Simulation summary

* WAlO4 in Cmmm, +1.2% biaxial strain in the (010) plane: r2SCAN longest Al bond length in the first coordination shell 1.923 angstrom, relative change in the (010) interplanar spacing -0.651 %
* Sr2Au4ZnAgAl4 in C2/m, at 0.5 GPa: r2SCAN longest Al bond length in the first coordination shell 2.844 angstrom, relative volume change -0.684 %
* GaAlNP in Pmc2$_1$, no. 26: r2SCAN longest Al bond length in the first coordination shell 1.899 angstrom
* Sc$_3$In$_3$Al$_2$N$_8$ in P2/m, no. 10, under uniaxial strain of -1% in the [010] direction: r2SCAN longest Al bond length in the first coordination shell 2.210 angstrom, mean transverse normal strain 0.244 %
* Sb$_3$AlNAs$_3$ in Cm, no. 8, under biaxial strain of +3% in the (001) plane: PBEsol longest Al bond length in the first coordination shell 1.855 angstrom, relative change in the (001) interplanar spacing -2.244 %
* Ru4NiPdAl4 in Amm2, -1% uniaxial strain along [001]: PBEsol longest Al bond length in the first coordination shell 2.565 angstrom, mean transverse normal strain 0.403 %
* NaAlSe$_2$ in C2/c, no. 15, under biaxial strain of -1.6% in the (001) plane: HSE06 longest Al bond length in the first coordination shell 2.403 angstrom
* InAlB$_2$N$_4$ in Pm, no. 6, under uniaxial strain of -0.75% in the [001] direction: r2SCAN longest Al bond length in the first coordination shell 1.976 angstrom, mean transverse normal strain 0.182 %
* ScGaAl$_2$N$_4$ in Cm, no. 8, under uniaxial strain of -1% in the [001] direction: PBEsol longest Al bond length in the first coordination shell 1.954 angstrom, mean transverse normal strain 0.327 %
* θ-alumina, under uniaxial strain of -1.5% in the [010] direction: r2SCAN longest Al bond length in the first coordination shell 1.981 angstrom, mean transverse normal strain 0.329 %
* In$_2$GaAlP$_4$ in Pm, no. 6, under uniaxial strain of -2% in the [010] direction: HSE06 longest Al bond length in the first coordination shell 2.432 angstrom, mean transverse normal strain 0.501 %
* InAlPSb in Pmm2, at 1 GPa: r2SCAN longest Al bond length in the first coordination shell 2.627 angstrom, relative volume change -1.557 %
* V$_5$Al in Cmmm, no. 65, at p = 20 GPa: r2SCAN longest Al bond length in the first coordination shell 2.960 angstrom, relative volume change -8.976 %
* Sc$_2$Ru$_2$Al in Immm, no. 71, under biaxial strain of +1.6% in the (001) plane: r2SCAN longest Al bond length in the first coordination shell 2.581 angstrom, relative change in the (001) interplanar spacing -1.486 %
* TaNb$_3$V$_4$Al$_4$ in Pmm2, no. 25, under biaxial strain of +1% in the (001) plane: r2SCAN longest Al bond length in the first coordination shell 3.032 angstrom, relative change in the (001) interplanar spacing -0.810 %
* AlBNP in Pmm2, no. 25, under uniaxial strain of +2.4% in the [001] direction: r2SCAN longest Al bond length in the first coordination shell 1.917 angstrom, mean transverse normal strain -0.660 %
* Al$_5$As$_3$Sb$_2$ in Imm2, no. 44, under biaxial strain of +1% in the (001) plane: r2SCAN longest Al bond length in the first coordination shell 2.675 angstrom, relative change in the (001) interplanar spacing -0.967 %
* GaAlB$_2$N$_4$ in Amm2, no. 38, under biaxial strain of -1.6% in the (001) plane: r2SCAN longest Al bond length in the first coordination shell 1.841 angstrom, relative change in the (001) interplanar spacing 1.039 %
* Ga$_2$AlB$_2$N$_5$ in Imm2, no. 44, at p = 2 GPa: r2SCAN+rVV10 longest Al bond length in the first coordination shell 1.873 angstrom, relative volume change -0.772 %
* Sc$_4$AlGa$_3$ in Cm, no. 8, at p = 5 GPa: r2SCAN (remark: doubtful: two programs disagree under PBEsol) longest Al bond length in the first coordination shell 3.028 angstrom
* Al$_4$P$_3$As in Amm2, no. 38, under biaxial strain of -1.5% in the (010) plane: r2SCAN longest Al bond length in the first coordination shell 2.424 angstrom, relative change in the (010) interplanar spacing 0.954 %
* InAl$_2$N$_3$ in Imm2, no. 44, under biaxial strain of +2.4% in the (001) plane: r2SCAN longest Al bond length in the first coordination shell 1.930 angstrom, relative change in the (001) interplanar spacing -2.834 %
* AlBN2 in Cm, +0.5% biaxial strain in the (010) plane: rev-vdW-DF2 longest Al bond length in the first coordination shell 2.135 angstrom, relative change in the (010) interplanar spacing -0.104 %
* Ga$_2$Al$_3$As$_5$ in Cm, no. 8, under uniaxial strain of -2.4% in the [100] direction: HSE06 longest Al bond length in the first coordination shell 2.456 angstrom, mean transverse normal strain 0.502 %